Crystal & Symmetry & System & Theory & Remark & ΔE_f [eV] \\
\hline
Mg2AuIn & P4/mmm & neutral Mg vacancy, 32-atom cell, from the pure elements & r2SCAN meta-GGA & - & 1.09 \\
BaZnOS & Pca21 & neutral Ba vacancy, 32-atom cell, from the pure elements & r2SCAN meta-GGA & - & 7.51 \\
NbMnPd14 & P4/mmm & neutral Pd vacancy (site 3 of 5), 32-atom cell, from the pure elements & rMS-RPBEl & doubtful: it includes the strain energy of another functional's geometry & 1.74 \\
ordered Cd0.75Zn0.25S0.25Te0.75 & Amm2 & neutral Zn-on-S antisite, 32-atom cell, from the pure elements & DFT (PBEsol) & - & 3.10 \\
In4Ga3P3As4 & Cm & neutral P-on-Ga antisite (site 1 of 3), 42-atom cell, from the pure elements & HSE06 hybrid DFT & doubtful: it includes the strain energy of another functional's geometry & 2.73 \\
Sr2Au4ZnGe3 & P-4m2 & neutral Ge vacancy (5-fold site), 30-atom cell, from the pure elements & MACE-MPA-0 (machine-learned potential) & - & 1.04 \\
MgRh4Zn2Ge & P4/mmm & neutral Zn-on-Rh antisite, 32-atom cell, from the pure elements & r²SCAN+D3(BJ) & - & 0.91 \\
RaCoTeO6 & P312 & neutral interstitial Cu atom, 27-atom cell, from the pure elements & r2SCAN meta-GGA & - & 0.87 \\
Na2MnSnSe4 & P-4 & neutral interstitial Cu atom, 32-atom cell, from the pure elements & r2SCAN meta-GGA & - & 1.18 \\
PdBiS & P213 & neutral Pd-on-S antisite, 24-atom cell, from the pure elements & vdW-DF2 & doubtful: it includes the strain energy of another functional's geometry & 1.28 \\
ordered PtS1.5Se0.5 & P3m1 & neutral interstitial Cu atom, 36-atom cell, from the pure elements & PET-OMAD-S (machine-learned potential) & doubtful: it includes the strain energy of another functional's geometry & 0.68 \\
VHfTaC3 & P3m1 & neutral Hf vacancy, 24-atom cell, from the pure elements & r2SCAN meta-GGA & - & 6.50 \\
Sc3ZnAl3Ge2 & P31m & neutral Sc interstitial, 27-atom cell, from the pure elements & rev-vdW-DF2 & doubtful: it includes the strain energy of another functional's geometry & 3.28 \\
Zn7S6Te & R3m & neutral Te-on-Zn antisite (site 2 of 7), 42-atom cell, from the pure elements & r2SCAN meta-GGA & - & 4.16 \\
FeNi14Si & P4/mmm & neutral Ni vacancy (site 1 of 5), 32-atom cell, from the pure elements & DFT (PBEsol) & - & 1.57 \\
Pu2Ir3Rh3B4 & P6/mmm & neutral B vacancy (next to 6 Ir), 24-atom cell, from the pure elements & r2SCAN meta-GGA & doubtful: it includes the strain energy of another functional's geometry & 0.34 \\
TiPt3Se8 & P-3m1 & neutral Se vacancy (site 3 of 4), 36-atom cell, from the pure elements & r²SCAN+SOC & doubtful: it includes the strain energy of another functional's geometry & 2.14 \\
HfOsAs & P31m & neutral Os vacancy, 27-atom cell, from the pure elements & DFT (PBEsol) & - & 0.19 \\
Ga5Al2P4Sb3 & Cm & neutral Al-on-Ga antisite (site 4 of 5), 42-atom cell, from the pure elements & r²SCAN+SOC & doubtful: it includes the strain energy of another functional's geometry & -0.10 \\
G-phase Ti6Co7Al16 & - & neutral Co vacancy (site 1 of 2), 29-atom cell, from the pure elements & DFT (PBEsol) & - & 1.34 \\
CsKPdH4 & I-4m2 & neutral H interstitial, 56-atom cell, from the pure elements & r2SCAN meta-GGA & - & 0.78 \\
WPd12In3 & P4/mmm & neutral Pd vacancy (site 3 of 5), 32-atom cell, from the pure elements & SevenNet-0 (machine-learned potential) & - & 1.05 \\
Cs3PS3 & R3m & neutral P-on-S antisite, 28-atom cell, from the pure elements & DFT-LDA & doubtful: it includes the strain energy of another functional's geometry & 2.32 \\
TaSiTe & P4/nmm & neutral Si vacancy, 24-atom cell, from the pure elements & HSE06 hybrid DFT & doubtful: it includes the strain energy of another functional's geometry & 2.93 \\
CoNi & P-3m1 & neutral Ni vacancy, 36-atom cell, Ni-rich & DFT (PBEsol) & - & 1.86 \\
Ga7Al3 & P-1 & neutral O interstitial, 30-atom cell, Ga-rich & r2SCAN meta-GGA & - & -3.13 \\
HfZr3V2N6 & P-1 & neutral Zr vacancy (site 2 of 2), 24-atom cell, from the pure elements & r²SCAN+rVV10 & doubtful: it includes the strain energy of another functional's geometry & 1.97 \\
Ba2Pt3CuGe4 & P-4m2 & neutral Ge-on-Pt antisite (5-fold site), 30-atom cell, from the pure elements & OFR2 & doubtful: it includes the strain energy of another functional's geometry & 0.82 \\
Sr2B2S5 & P1 & neutral B-on-S antisite (site 3 of 5), 36-atom cell, from the pure elements & DFT (PBEsol) & - & 5.42 \\
ordered Cs0.5K1.5AuSb & Pm & neutral Au-on-Cs antisite, 32-atom cell, from the pure elements & MS-B86bl & doubtful: it includes the strain energy of another functional's geometry & 0.69 \\
In4Al2N5As & Cm & neutral In-on-Al antisite (3-fold site), 36-atom cell, from the pure elements & optB88-vdW & doubtful: it includes the strain energy of another functional's geometry & 2.83 \\
TaRu2Rh & P4/mmm & neutral Rh-on-Ta antisite, 32-atom cell, from the pure elements & BEEF-vdW & doubtful: it includes the strain energy of another functional's geometry & 1.74 \\